First-principles data

compound; space group; case; method; remark; result
corundum (Al2O3); -; (V_Al–Zn_Al) defect complex; PBE0; "Zn_Al–v_Al(-4) may not be converged; Zn_Al–v_Al can rearrange into a lower defect; v_Al can rearrange into a lower defect"; binding energy for Zn_Al (q = -1) + V_Al (q = -3) -> (Zn_Al–V_Al) (q = -4) (energy cost of separating the pair) -1.08 eV
monoclinic ZrO2; P21/c, monoclinic; (V_O–Nb_Zr) defect complex; PBE0; -; "binding energy for Nb_Zr (q = +1) + V_O (q = +2) -> (Nb_Zr–V_O) (q = +3) (energy cost of separating the pair) -0.22 eV; binding energy for Nb_Zr (q = +1) + V_O (q = +1) -> (Nb_Zr–V_O) (q = +2) (energy cost of separating the pair) 0.33 eV; binding energy for Nb_Zr (q = 0) + V_O (q = +1) -> (Nb_Zr–V_O) (q = +1) (energy cost of separating the pair) 0.41 eV; binding energy for Nb_Zr (q = 0) + V_O (q = 0) -> (Nb_Zr–V_O) (q = 0) (energy cost of separating the pair) 0.55 eV; binding energy for Nb_Zr (q = -1) + V_O (q = 0) -> (Nb_Zr–V_O) (q = -1) (energy cost of separating the pair) 0.46 eV; binding energy for Nb_Zr (q = -1) + V_O (q = -1) -> (Nb_Zr–V_O) (q = -2) (energy cost of separating the pair) 0.29 eV"
baddeleyite-type HfO2; -; (N_i–H_i) defect complex; r2SCAN; "H_i–N_i can rearrange into a lower defect; N_i can rearrange into a lower defect"; "binding energy for H_i (q = +1) + N_i (q = +3) -> (H_i–N_i) (q = +4) (energy cost of separating the pair) -0.34 eV; binding energy for H_i (q = +1) + N_i (q = +2) -> (H_i–N_i) (q = +3) (energy cost of separating the pair) -0.15 eV; binding energy for H_i (q = +1) + N_i (q = +1) -> (H_i–N_i) (q = +2) (energy cost of separating the pair) 0.02 eV; binding energy for H_i (q = +1) + N_i (q = -1) -> (H_i–N_i) (q = 0) (energy cost of separating the pair) 1.00 eV"
4H-SiC; P63mc; interstitial O next to interstitial O; HSE06; -; "binding energy for O_i (q = 0) + O_i (q = 0) -> (O_i–O_i) (q = 0) (energy cost of separating the pair) 1.14 eV; binding energy for O_i (q = -2) + O_i (q = 0) -> (O_i–O_i) (q = -2) (energy cost of separating the pair) 1.38 eV"
ZrSiO4; I41/amd; N on O's site next to Y on Zr's site; HSE06; -; "binding energy for N_O (q = +1) + Y_Zr (q = -1) -> (N_O–Y_Zr) (q = 0) (energy cost of separating the pair) 0.34 eV; binding energy for N_O (q = 0) + Y_Zr (q = -1) -> (N_O–Y_Zr) (q = -1) (energy cost of separating the pair) -0.18 eV; binding energy for N_O (q = -1) + Y_Zr (q = -1) -> (N_O–Y_Zr) (q = -2) (energy cost of separating the pair) -0.67 eV"
diamond-cubic Ge; Fd-3m, cubic; (B_Ge–Al_Ge) defect complex; r2SCAN; -; binding energy for Al_Ge (q = -1) + B_Ge (q = -1) -> (Al_Ge–B_Ge) (q = -2) (energy cost of separating the pair) -0.22 eV
β-Si3N4; -; (Mg_Si–Al_Si) defect complex; PBE0; -; "binding energy for Al_Si (q = 0) + Mg_Si (q = 0) -> (Al_Si–Mg_Si) (q = 0) (energy cost of separating the pair) 0.48 eV; binding energy for Al_Si (q = 0) + Mg_Si (q = -1) -> (Al_Si–Mg_Si) (q = -1) (energy cost of separating the pair) 0.49 eV; binding energy for Al_Si (q = -1) + Mg_Si (q = -1) -> (Al_Si–Mg_Si) (q = -2) (energy cost of separating the pair) -0.30 eV; binding energy for Al_Si (q = -1) + Mg_Si (q = -2) -> (Al_Si–Mg_Si) (q = -3) (energy cost of separating the pair) -1.45 eV"
ordered Hf0.5Zr0.5O2; Pc, monoclinic; (Si_Hf–La_Hf) defect complex, ordered alloy; PBE0; -; binding energy for La_Hf (q = -1) + Si_Hf (q = +1) -> (La_Hf–Si_Hf) (q = 0) (energy cost of separating the pair) 0.71 eV
bixbyite Y2O3; -; (Ge_Y–F_O) defect complex; HSE06; "some electrons of F_O–Ge_Y(-4) may be the host's own; the host may rearrange around F_O–Ge_Y(-4); some electrons of Ge_Y(-3) may be the host's own"; binding energy for EF at the CBM (energy cost of separating the pair) 0.87 eV
c-In2O3; -; (V_O–C_O) defect complex; r2SCAN; "C_O–v_O(+6) may not be converged; the host may rearrange around C_O(+4)"; binding energy for C_O (q = +4) + V_O (q = +2) -> (C_O–V_O) (q = +6) (energy cost of separating the pair) -1.74 eV
diamond cubic Si; Fd-3m; C on Si's site next to interstitial F; r2SCAN; -; "binding energy for C_Si (q = 0) + F_i (q = +1) -> (C_Si–F_i) (q = +1) (energy cost of separating the pair) 0.43 eV; binding energy for C_Si (q = 0) + F_i (q = -1) -> (C_Si–F_i) (q = -1) (energy cost of separating the pair) 0.33 eV"
quartz (SiO2); P3221, trigonal; (S_O–C_O) defect complex; PBE0; C_O–S_O(-1) has rearranged away from the named sites; binding energy for C_O (q = -1) + S_O (q = 0) -> (C_O–S_O) (q = -1) (energy cost of separating the pair) 0.93 eV
monoclinic Ga2O3; -; (Li_i–Al_Ga) defect complex; HSE06; -; "binding energy for Fermi level at the host's own trapped hole's level (energy cost of separating the pair) 0.00 eV; binding energy for EF at midgap (energy cost of separating the pair) 0.00 eV; binding energy for EF at the CBM (energy cost of separating the pair) 0.00 eV; binding energy for neutral defects (energy cost of separating the pair) 0.00 eV"
zinc-blende InP; F-43m, cubic; (P_In–O_P) defect complex; HSE06; -; "binding energy for O_P (q = +1) + P_In (q = +2) -> (O_P–P_In) (q = +3) (energy cost of separating the pair) 0.39 eV; binding energy for O_P (q = +1) + P_In (q = 0) -> (O_P–P_In) (q = +1) (energy cost of separating the pair) 2.04 eV"
zinc-blende AlAs; -; (Si_Al–C_As) defect complex; r2SCAN; -; binding energy for C_As (q = -1) + Si_Al (q = +1) -> (C_As–Si_Al) (q = 0) (energy cost of separating the pair) 0.34 eV
zinc-blende Si0.5Ge0.5; -; (Ga_Si–C_Si) defect complex, ordered alloy; HSE06; "C_Si–Ga_Si(-1) can rearrange into a lower defect; C_Si(0) can rearrange into a lower defect"; binding energy for C_Si (q = 0) + Ga_Si (q = -1) -> (C_Si–Ga_Si) (q = -1) (energy cost of separating the pair) 0.04 eV